First-principles data

LaMnFePb2 (I-4m2) was studied in PBEsol (remark: not the ground state), where its magnetization M equals 1.2 μ_B/atom.
CaGeO₂S (P4mm) was studied in LAK, where its volume equals 15 A^3/atom.
Within vdW-DF-C09, Zn₄AgZr (F-43m) is found to have a volume of 15 A^3/atom.
Ag₃Pd₄ (I4/mmm) was studied in r2SCAN+SOC (remark: doubtful: it includes the strain energy of another functional's geometry), where its formation energy equals -0.1 eV atom⁻¹.
Bi₂Sc₆SbS₃ (C2/m) was studied in HSE06, where its theoretical VBM–CBM gap equals 0.0 eV.
TcKRb₂O₄ (I-4) was studied in MACE-MPA-0 (machine-learned potential), where its volume equals 22 A^3/atom.
Within r2SCAN, AlIn3P3Sb (Pm) is found to have a volume of 26 A^3/atom.
Within PBEsol+DMFT, D019 Mn₃Ge (uniaxial strain ∥ [0001]: -0.75%) is found to have a largest screened d-shell local moment in the paramagnetic phase of 3.055 μ_B and an instantaneous d-shell moment (maximum over sites) of 3.349 μ_B.
Sn₂CdZnSb₄ (I-4) was studied in r2SCAN, where its lowest optical phonon frequency at Γ (imaginary shown as negative) equals 41.83 cm^-1.
AuBS₂ (I-42d) was studied in HSE06, where its electron effective mass equals 0.24 m0.
Au₂Cs₆I₃Br (C2) was studied in PET-OMat-S (machine-learned potential), where its polycrystalline shear modulus in the Voigt-Reuss-Hill approximation equals 4.19 GPa, its E_Hill equals 10.75 GPa, its max. Γ phonon freq. (computed cell) equals 68.39 cm^-1, its enthalpy of mixing ΔH_mix from the Immm end members Cs₃AuI₂ and Cs₃AuBr₂ equals 1.919 meV/atom, its Poisson's ratio (Voigt–Reuss–Hill average) equals 0.282 and its polycrystalline longitudinal elastic wave velocity vl equals 1.839 km s⁻¹.
ordered Mg₀.₅Zn₀.₅Se (P-4m2) was studied in r2SCAN, where its direction-averaged lattice contribution to the thermal conductivity at 300 K equals 15.53 W/(m K), its phonon thermal conductivity perpendicular to the c-axis at 300 K equals 16.22 W/(m K), its κL,c(300 K) equals 14.14 W/(m K) and its isotopically pure lattice thermal conductivity κ_pure at 300 K, averaged over x, y and z equals 16.56 W/(m K).
Within r2SCAN+SOC, NaPSSe2 (Immm) is found to have a volume of 28 A^3/atom.
Be₂CdS₂Se (C222) was studied in r2SCAN (remark: without LO-TO splitting), where its highest-frequency Γ mode without LO–TO splitting equals 585 cm^-1.
Within r2SCAN, Al₂CS (P-4m2) is found to have a formation energy of -0.7 eV atom⁻¹.
ScAgPtZn (F-43m) was studied in r2SCAN, where its theoretical density equals 10.38 g cm⁻³, its ⟨dNN⟩ equals 2.780 Å, its lattice constant a equals 6.420 Å and its avg. NN distance at the Ag site (8 neighbors) equals 2.780 Å.